{"formula": "(110)-oriented niobium surface", "xc": "RPBE", "O adsorption energy (RPBE) [eV]": -1.992}
{"formula": "monoclinic niobium pentoxide", "sg": "C2", "xc": "r2SCAN meta-GGA", "density ρ [g/cc]": 5.55, "energy relative to competing phases [meV/atom]": 354, "cohesive energy [eV/atom]": 6.40, "experiment": "Nb2O5 (phase not stated): density 4.47 g/cm³ (given as specific gravity), cohesive energy 6.85 eV per atom (atomization enthalpy at 298 K, from measured heats, thermochemical cycle)"}
{"formula": "orthorhombic Fe5Ir7", "sg": "Cmmm", "xc": "r2SCAN meta-GGA", "formation enthalpy [eV/atom]": -0.1}
{"formula": "Nb2Be17", "sg": "R-3m", "case": "(0001) surface", "xc": "RPBE", "H adsorption energy (RPBE) [eV]": -0.71, "S adsorption energy (RPBE) [eV]": -2.86, "difference in energy of adsorption (H minus S) at the GGA-RPBE level [eV]": 2.15}
{"formula": "(10-1)-oriented monoclinic TiMoS3 surface", "sg": "P21/m", "xc": "RPBE", "O adsorption energy (RPBE) [eV]": 0.08, "C adsorption energy (RPBE) [eV]": 4.03, "difference in energy of adsorption (C minus O) at the GGA-RPBE level [eV]": 3.946}
{"formula": "ErTa3C4", "sg": "Cmmm", "xc": "r2SCAN meta-GGA", "density ρ [g/cc]": 13.25, "energy relative to competing phases [meV/atom]": 4, "D(E_F) [per eV per atom]": 0.27}
{"formula": "triclinic GeNbSe6", "sg": "P-1", "xc": "r²SCAN+rVV10", "volume [A^3/atom]": 23}
{"formula": "orthorhombic Ag5Au2Al", "sg": "Pbam", "xc": "r2SCAN meta-GGA", "shear modulus G [GPa]": 28, "modulus of elasticity [GPa]": 77}